## low quartz (silica), chromium dopant on a silicon site, charge 0, spin 1, about C2 symmetry, nucleus: O with 2 Si at 1.61 to 1.62 Å, 3.53 Å from the atom with the most spin, mean of 2 alike
HSE results
principal component of A(¹⁷O) with the smallest absolute value: -0.23 MHz
oxygen-17 hyperfine interaction tensor eigenvalue with the middle absolute value: -0.26 MHz
oxygen-17 hyperfine interaction tensor eigenvalue farthest from zero: -1.09 MHz
core-polarization contribution to the ¹⁷O isotropic hyperfine coupling constant: 0.04 MHz

## Σ51 (117)[1-10] symmetric tilt coincidence site lattice boundary in fcc Au
RPBE results
remark: not checked against measurements
work of separation: 0.98 J/m²

## beta-silicon nitride, carbon–vacancy defect pair (C_Si–V_N), charge -2, spin 1/2, on the N site with 3 Si at a mean 1.74 Å, about C1 symmetry, nucleus: C with 2 N at 1.45 to 1.47 Å and 1 Si at 1.97 Å, part of the defect and with the most spin
r²SCAN on HSE06 geometries results
remark: in a test radical the isotropic part was over 25% off the all-electron value
A_iso(¹³C): 260 MHz
b(¹³C) (where A∥ = a + 2b): 76.6 MHz

## CH2 adsorbed on fluorinated α-Al2O3(0001), with 15.3 bridging F per nm², coverage 0.73 per nm², intact
HSE06-D3//r²SCAN+rVV10 results
remark: not checked against measurements; at best metastable, as a reacted form is lower in r2SCAN+rVV10; a bond of the surface opens
E_slab+ads − E_slab − E_ads,free: -0.32 eV

## rutile-phase TiO2, (001) film at 25% of the full misfit strain on MoO2, space group I212121
GGA-PBEsol results
remark: not checked against measurements; its symmetry isn't settled
strain energy relative to the unstrained cell: 11.5 meV per formula unit
avg. in-plane stress (tensile +, compressive −): 4.1 GPa
in-plane biaxial strain (tensile positive): 1.37 %

## amorphous In-Zn mixed oxide with a molar In-to-Zn ratio of 1:3, O atom (bonded to 1 In and 3 Zn; 2.53 Å from the defect) at interstitial H (charge -1; as H on metal; nearest metals Zn at 1.6 Å, Zn at 1.8 Å, In at 2.2 Å, Zn at 2.6 Å and Zn at 3.4 Å)
r²SCAN results
remark: such values missed their lab check; a learned potential made the glass; usually not the lowest form at this charge; includes a lasting rearrangement of the glass
¹⁷O quadrupolar coupling constant C_Q: 1.24 MHz
η (EFG): 0.73

## amorphous Al2SiO5, reaction Si-O + HF → Si-F + H-O of one molecule with one Si-O bond, mean over 2 typical bonds
rev-vdW-DF2 on r²SCAN+rVV10 geometries results
remark: barely checked against measurements; a learned potential made the glass; probably about 0.2 eV too low, to judge by coupled cluster on molecules; the search is unsure in glasses with a metal; the molecule may have easier ways to react; includes the molecule's move from another atom, where it may react more easily
transition-state energy above the molecule's lowest state beside the bond: 1.33 eV

## a-InGaZnO4 obtained at a quenching rate of 3 K ps⁻¹, Ga atom (bonded to 5 O; 2.92 Å from the defect) at an O vacancy holding one H (charge -1; as H on metal; the missing O was bonded to 3 In; nearest metals In at 1.6 Å, In at 2.1 Å, In at 2.2 Å, Ga at 2.9 Å and Ga at 3.5 Å)
r²SCAN results
remark: such values missed their lab check; a learned potential made the glass; metals trap two of the electrons, and in HSE06 such forms are almost never as stable as charge +1
quadrupole interaction constant C_Q of the ⁷¹Ga nucleus: -15.2 MHz
η (EFG): 0.42

## Mo-site Ru paired with a neighbouring S vacancy in free-standing ML 2H-MoS2
r²SCAN+rVV10 results
favoured charge state q for EF in the middle of the gap: 0.00 e

## bare Mo(110) slab, C atom (in CO; bonded to O, and to 3 Mo of the surface) of reacted tricarbonyl(2,3-dimethylbutadiene)ruthenium (split into C8H10O2Ru (on Mo) and CO (on Mo)), coverage 0.89 × 10¹⁴ cm⁻²
r²SCAN ΔSCF on r²SCAN+rVV10 geometries results
remark: its lab check passed, but had no case like this; other products may be lower
Fermi-referenced C 1s XPS binding energy calibrated to a single measured peak: 284.84 eV

## Ge(111) surface covered with adsorbed chlorine, reaction SiH3(g) + Cl* → SiH3Cl(g) (abstraction by a radical) at a surface Ge atom, 1.25 nm² simulation cell
transition-state theory on HSE06-D3(BJ)//r²SCAN+rVV10 with a CCSD(T) cluster correction results
remark: r2SCAN+rVV10 missed its lab check on barriers
log₁₀ of the rate of crossing the barrier from the gas, per free site, in s⁻¹, at p = 1 Torr and T = 300 °C: 2.9
log₁₀ of the rate of crossing the barrier from the gas, per free site, in s⁻¹, at p = 1 Torr and T = 400 °C: 3.2
log₁₀ of the rate of crossing the barrier from the gas, per free site, in s⁻¹, at p = 1 Torr and T = 500 °C: 3.4

## bare RuAl(110), O atom (bonded to C, and to Al and Ru of the surface) of intact adsorbed HCHO, coverage 1.00 per nm²
r²SCAN+rVV10 results
d_O-C: 1.37 Å
adsorbate–surface O–Al bond length: 1.89 Å
adsorbate–surface O–Ru bond length: 2.24 Å
z coordinate relative to the highest non-hydrogen atom of the slab without adsorbate: 1.6 Å

## the gas-phase reaction PtF4 → PtF3 + F
r²SCAN+rVV10//PBE0-D3(BJ) results
remark: not checked against measurements; spin-orbit coupling is treated only roughly
reaction enthalpy ΔrH at T = 298 K: 340.9 kJ/mol

## bare Ru(0001), reaction [C8H10N]* + HfCp(NMe2)3 → NMe2* + [C8H10N]Hf(C5H5)(NMe2)2* (HfCp(NMe2)3 = (cyclopentadienyl)tris(dimethylamido)hafnium) at a full inhibitor layer of N,N-dimethylaniline (bound by PhNMe2 → C8H10N* + ½ H2; 1.9 per nm²), 1.57 nm² cell
r²SCAN+rVV10 results
remark: not checked against measurements; from a constrained structure, not a true saddle
TS energy relative to separated reactants: 4.20 eV
activation barrier from the adsorbed state: 5.07 eV

## Ir(111) slab with a p(2×2) array of O adatoms in threefold fcc positions (¼ monolayer), C atom (bonded to 3 C and Ir) of intact adsorbed (1,3-cyclohexadiene)(methylcyclopentadienyl)iridium, coverage 0.98 × 10¹⁴ cm⁻²
PBEsol ΔSCF on r²SCAN+rVV10 geometries results
remark: not checked against measurements
core-level C 1s binding-energy shift (relative to C bonded to 3 C and Ir in gaseous Ir(MeCp)(chd), after adding the adsorbate-free surface's work function): 0.60 eV

## Ruddlesden-Popper phase Sr4Ti3O10 with 4 Ca substituted for Sr in a cell of 2 formula units, lowest arrangement found, stress-free, space group Aea2, the ideal Ruddlesden-Popper cell's axes a ≤ b
r²SCAN+rVV10 results
remark: not checked against measurements; the Ruddlesden-Popper cell can't hold tilts that may lower it; includes local shifts around the defects
average polar displacement of Ti along a: 0.034 Å
average polar shift of Ti in the b direction: 0.034 Å
average polar shift of Ti in the c direction: 0.000 Å

## adsorbate-free W(110) surface, ordered monolayer of the thiol C12H26S (R-SH → RS* + ½ H2, R = dodecyl), surface density 3.54 molecules per nm², 1 in each cell
rev-vdW-DF2 results
remark: this kind of calculation missed its lab check; such changes were mostly too negative
WF shift vs. uncoated substrate: -1.76 eV

## zinc-blende GaP (F-43m), vacancy of Ga next to a vacancy of P, charge -1, spin 1/2, about Cs symmetry, nucleus: Ga with 3 P at 2.33 to 2.34 Å, with the most spin, mean of 2 alike
HSE results
remark: this charge is never the stable one
spin density integrated over the atom's Voronoi cell: 0.250 electrons
s-projected spin magnetization within the atom's PAW sphere: 0.018 electrons
p contribution to the site's PAW-sphere spin magnetisation: 0.109 electrons
Nd↑ − Nd↓ in the atom's PAW sphere: 0.002 electrons

## Si dangling bond (backed by three C) with N in place of the Si near the interface of Al2O3 on 4H-SiC(0001), 0.9 Å from the Al2O3/4H-SiC(0001) Si-face interface (interface 1), on the 4H-SiC side
HSE results
remark: one site in one model; one charge is only metastable; this method missed its lab check
thermodynamic transition level ε(+2/+1) relative to the 4H-SiC valence band maximum: -0.26 eV

## pristine AlN(10-10), surface Al atom (bonded to 3 N, and to F of the adsorbate; 0.1 Å below the adsorbate-free surface's top heavy atom; one of 2 alike) beside reacted SiF4 (split into F3Si (on Al and N) and F (on Al)), coverage 1.08 × 10¹⁴ cm⁻²
HSE06 ΔSCF on r²SCAN+rVV10 geometries results
remark: its lab check passed, but had no case like this; its calibration, in a metal, may not carry over; other products may be lower
Al 2p3/2 XPS peak position on a binding-energy scale zeroed at the adsorbate-free surface's vacuum level and calibrated with one measured line: 78.33 eV

## Hf on Zn's site with added H near the interface of amorphous Al2O3 on amorphous InGaZn4O7, 2.3 Å into the amorphous InGaZn4O7 from interface 1
HSE results
remark: one site in one model
spin-only total magnetic moment of the supercell, charge state +3: 0.00 Bohr magnetons

## La/Al co-doped SrTiO3 perovskite (1 La replacing Sr and 1 Al replacing Ti per 4 f.u.), lowest-energy arrangement identified, (001) epitaxial film, biaxial misfit strain -2%, P2, apc ≤ bpc
GGA-PBEsol results
remark: the same calculation in r2SCAN+rVV10 missed its lab check; for one orientation of the dopants; r2SCAN+rVV10 missed a lab check of how strain shifts anatase's soft mode; omits the quantum motion that keeps real SrTiO3 non-polar
soft phonon frequency for polarization along a: 169 cm-1
soft-mode frequency ωs in the b direction: 71 cm-1
soft-mode wavenumber along c: 132 cm-1
fraction of the a-axis ionic permittivity due to the soft mode: 0.13
ratio of the soft-mode dielectric strength to the ionic permittivity along b: 0.12
fractional soft-mode contribution to ε_ion along c: 0.69

## polar orthorhombic (Pca21) HfO2 with Gd on 12.5% of the cation sites and compensating vacancies on 3.12% of the O sites, fully relaxed Hf28Gd4O62 supercell, one special quasi-random structure
r²SCAN+rVV10 results
average Bader charge of Gd: 2.20 e
average Bader charge of Hf: 2.72 e
average Bader charge of O: -1.37 e

## the reaction SiHF* → SiF* + H* on Ni/Si-terminated NiSi(111)
r²SCAN+rVV10//rev-vdW-DF2 results
remark: the same calculation in rev-vdW-DF2 missed its lab check; the surface itself rearranges
activation energy from the adsorbed reactant: 0.30 eV